DFT results

With MS-PBEl, we obtain for Cd substituting for In in ScPt6In [P4/mmm] (1 of 4 replaced) a DOS within ~0.4 eV of EF of 0.614 states/eV per atom.